{"formula": "OH/H-terminated Ge(100)-(2×1) (one of each per dimer, all OH on the same side of the dimer row)", "case": "surface O atom (bonded to H and Ge, and to Hf of the adsorbate; level with the adsorbate-free surface's top heavy atom; one of 2 alike) beside intact adsorbed HfCl4, coverage 0.78 per nm²", "xc": "HSE06 ΔSCF on r2SCAN+rVV10 geometries", "remark": "its lab check passed, but had no case like this; at best metastable, as a reacted form is lower", "binding energy Eb of the oxygen 1s level with respect to the vacuum level of the surface without adsorbates (calibrated to one measured line) [eV]": 536.81}
{"formula": "cubic Sc2O3", "sg": "Ia-3", "case": "N on O's site next to N on O's site, charge +3, C1 symmetry", "xc": "RPBE at r2SCAN's lattice", "length of the defect's N-N bond [Å]": 1.187}
{"formula": "quartz (SiO2)", "sg": "P3_221, no. 154", "case": "Ge_Si-V_Si associate, in its lowest form at each charge", "xc": "DD-r2SCAN", "remark": "depends on the cell's size; not checked against measurements", "transition level ε(0/-1) measured from the VBM [eV]": 5.05, "pressure dependence of the (0/-1) level above EV, d(ET − EV)/dP [meV/GPa]": -249, "d[EC − ε(0/-1)]/dP [meV/GPa]": 378}
{"formula": "reaction Si2Cl6* → SiCl2SiCl3* + Cl* on Si-terminated tetragonal MoSi2(112) precovered with 8.1 CO per nm²", "case": "1.24 nm² cell", "xc": "r2SCAN+rVV10//rev-vdW-DF2", "remark": "the same calculation in rev-vdW-DF2 missed its lab check on clean surfaces' barriers; the layer has a lower arrangement that the search missed; the surface itself rearranges; the layer rearranges into a lower form than its reference; may include a further rebuilding of the surface; only an estimate, as no saddle converged", "saddle-point energy with respect to the gaseous reactant [eV]": 1.26}
{"formula": "ruthenium at the coincidence-lattice interface of iridium (111) with the nitrogen-terminated (0001) face of WC-type TaN", "case": "one solute atom per 1.02 nm², matched at 16:13 surface cells, rotated by 13.9°, TaN strained by 2.7% and 2.7%", "xc": "PBEsol", "remark": "not checked against measurements; an idealized interface, with no sites tried inside the TaN", "solute segregation energy to the lowest-energy site from a substitutional site in bulk Ir (negative if bound) [eV]": -0.09}
{"formula": "substitutional As at the Si site near the interface between SiO2 and the polar faces of 4H-SiC", "case": "2.5 Å into the amorphous SiO2 from interface 2, the C face, (000-1), of 4H-SiC against SiO2, at a site bonded to 1 C + 3 O", "xc": "HSE06", "remark": "one site in one model", "total spin magnetization in charge state 0 [μ_B]": 1, "nearest-neighbour distance of the As atom (As–O), q = 0 [Å]": 1.751, "atomic charge of As in the intrinsic atomic orbital basis, charge state 0 [e]": 1.34, "largest Hirshfeld atomic magnetic moment, on C, in charge state 0 [μ_B]": 0.59}
{"formula": "SiHCl2 adsorbed on Si-terminated tetragonal WSi2(112) precovered with 9.6 CO per nm²", "case": "1.24 nm² cell", "xc": "rev-vdW-DF2", "remark": "the surface itself rearranges; the layer rearranges into a lower form than its reference; the layer has a lower arrangement that the search missed; the search may have missed a lower arrangement of the layer; may include a further rebuilding of the surface; the layer is metastable", "net QTAIM charge on the adsorbate [e]": 0.09, "work function shift upon adsorption [eV]": 0.06, "largest harmonic frequency of the adsorbed species [cm⁻¹]": 2229}
{"formula": "monoclinic HfO2", "sg": "P2_1/c, no. 14", "case": "Sr_Hf-W_Hf associate, charge -2, spin 1, about C1 symmetry, nucleus: O with 1 W at 1.97 Å, 1 Hf at 2.00 Å and 1 Sr at 2.43 Å, 1.97 Å from the atom with the most spin", "xc": "DD-PBE0 on HSE06 geometries", "Fermi contact hyperfine coupling a_iso of ¹⁷O [MHz]": 0.92, "A_dip(¹⁷O) (A∥ = A_iso + 2A_dip) [MHz]": -2.77, "CQ(¹⁷O) [MHz]": -3.00, "Voronoi atomic spin population ρ [electrons]": 0.070}
{"formula": "beta-Ga2O3", "case": "Li_Ga-Zr_Ga associate, charge 0, spin 1/2, on the Ga site with 4 O at a mean 1.84 Å and the Ga site with 6 O at a mean 2.00 Å, about C1 symmetry, nucleus: Ga with 4 O at 1.81 to 1.89 Å, 1.89 Å from the atom with the most spin", "xc": "r2SCAN on HSE06 geometries", "remark": "the isotropic part lacks core polarization; in a test radical the isotropic part was over 25% off the all-electron value", "isotropic hyperfine parameter a(⁶⁹Ga) [MHz]": -82.6, "Ga-69 dipolar hyperfine constant A_dip (A∥ = A_iso + 2A_dip) [MHz]": 1.48}
{"formula": "wurtzite AlN", "case": "Sc_Al-V_Al associate, charge 0, spin 3/2, about Cs symmetry, nucleus: N with 2 Al at 1.83 Å and 1 Sc at 2.00 Å, 3.23 Å from the atom with the most spin", "xc": "r2SCAN on HSE06 geometries", "remark": "in a test radical the isotropic part was over 25% off the all-electron value", "¹⁴N isotropic hyperfine coupling constant [MHz]": 13.7, "nitrogen-14 anisotropic hyperfine parameter (A∥ − a)/2 [MHz]": 6.73}
{"formula": "Al on Ga's site near the interface of amorphous Al2O3 on amorphous InGaZnO4", "case": "0.3 Å into the amorphous InGaZnO4 from interface 2, at a site bonded to 5 O", "xc": "HSE06", "remark": "one site in one model; a metastable level; this method missed its lab check", "E(+1/0) − EV, with EV of amorphous InGaZnO4 [eV]": 1.34, "depth of the (+1/0) defect level below the conduction band edge of amorphous InGaZnO4 [eV]": 1.28, "E(+1/0) − EV, with EV of amorphous Al2O3 [eV]": 1.21, "depth of the (+1/0) defect level below the conduction band edge of amorphous Al2O3 [eV]": 4.22}
{"formula": "gaseous Ti(OMe)3", "case": "name: trimethoxotitanium", "xc": "G0W0@ωB97X-D3(BJ)//ωB97X-D3(BJ)", "remark": "not checked against measurements", "electron binding energy of occupied level 1, numbered downward from the highest with degenerate levels taken together [eV]": 7.1, "electron binding energy of occupied level 2, numbered downward from the highest with degenerate levels taken together [eV]": 10.0, "electron binding energy of occupied level 3, numbered downward from the highest with degenerate levels taken together [eV]": 10.4, "electron binding energy of occupied level 4, numbered downward from the highest with degenerate levels taken together [eV]": 10.8, "electron binding energy of occupied level 5, numbered downward from the highest with degenerate levels taken together [eV]": 15.2, "electron binding energy of occupied level 6, numbered downward from the highest with degenerate levels taken together [eV]": 15.2}
{"formula": "InGaZnO4 quenched into the amorphous state at 3 K ps⁻¹", "case": "O atom (neighbours Ga at 1.86 Å (which has 5 O), In at 2.10 Å (5 O), In at 2.10 Å (5 O); 2.57 Å from the defect) at an O vacancy (charge 0; the missing O was bonded to 3 In and 1 Zn; nearest metals In at 1.4 Å, In at 2.0 Å, In at 2.7 Å, Zn at 2.7 Å and Ga at 3.1 Å)", "xc": "LAK with a full core hole on r2SCAN geometries", "remark": "such values missed their lab check; a learned potential made the glass; it may ionize in a larger cell", "chemical shift of the O K absorption edge onset vs. the same atom with the defect absent [eV]": -0.33, "centre-of-gravity shift of the O K-edge absorption spectrum with respect to the same atom in the defect-free cell [eV]": -0.09}
{"formula": "amorphous In-Ga-O with In:Ga = 2:1", "case": "O atom (bonded to 3 In and 1 Ga; 2.99 Å from the defect) at an O vacancy (charge 0; the missing O was bonded to 4 In; nearest metals In at 1.7 Å, In at 1.9 Å, In at 2.3 Å, In at 2.4 Å and Ga at 3.5 Å)", "xc": "LAK on r2SCAN geometries", "remark": "such values missed their lab check; a learned potential made the glass; it may ionize in a larger cell", "¹⁷O quadrupole coupling C_Q (eQV_zz/h) [MHz]": 3.41}
{"formula": "subsurface interstitial N in stepped Ru(10-15)", "case": "the most weakly bound atom of an adsorbed layer of 4.9 N atoms/nm² (5 per cell), with the others left on the surface, most stable site 2.15 to 4.3 Å deep", "xc": "r2SCAN+rVV10 on rescaled rev-vdW-DF2 geometries", "remark": "the same calculation in rev-vdW-DF2 missed its lab check on pure metals", "energy with respect to surface-adsorbed N [eV]": 2.65}
{"formula": "initially clean GaN(10-10) with 3.0 adsorbed HBr molecules per nm²", "case": "0.99 nm² cell", "xc": "r2SCAN+rVV10", "remark": "from a provisional projection", "mean ICOHP of the intact Ga–N back bonds before modification, for surface Ga bonded to 1 Br of the added atoms [eV]": -6.69, "final-state average ICOHP of the unbroken back bonds to N of surface Ga atoms having 1 added Br neighbors [eV]": -5.48}